Computed values

Q: What does optPBE-vdW give for the (101) face of Ti4CuBi2 intermetallic (space group I4/mcm) (film thickness 10.9 Å) (remark: doubtful: it includes the strain energy of another functional's geometry)?
A: The surface formation energy is 1.41 J/m^2.

Task: estimate the HSE06 result for the (11-20) face of vanadium ruthenium germanide (V2Ru3Ge2) (space group R3m) (film thickness 4.1 Å) (remark: doubtful: it includes the strain energy of another functional's geometry).
Answer: surface formation energy 2.29 J/m^2

Task: estimate the PET-MAD-S 1.6 (machine-learned potential) result for Sr2NH(11-20) (space group R-3m) (film thickness 13.2 Å).
Answer: surface formation energy 1.01 J/m^2

Task: estimate the r2SCAN+rVV10 result for the (110) surface of Mg2CdN2 (space group I4/mmm) (8.8 Å film).
Answer: surface formation energy 0.80 J/m^2

Task: estimate the LDA result for CaIr2SiGe(100) (space group P4/nmm) (film thickness 4.1 Å) (remark: doubtful: it includes the strain energy of another functional's geometry).
Answer: surface formation energy 1.60 J/m^2

Q: What does r2SCAN give for the (101) face of AuCuIn4 intermetallic (space group P4/mmm) (film thickness 14.8 Å)?
A: The surface formation energy is 0.72 J/m^2.

Task: estimate the HSE06 result for the (001) surface of Ca2NbN3 (space group C2/c) (10.5 Å film).
Answer: surface formation energy 1.37 J/m^2

Q: What does SevenNet-0 (machine-learned potential) give for the (110) face of Sr4Mg3 intermetallic (space group I4/mmm) (film thickness 8.6 Å)?
A: The surface formation energy is 0.22 J/m^2.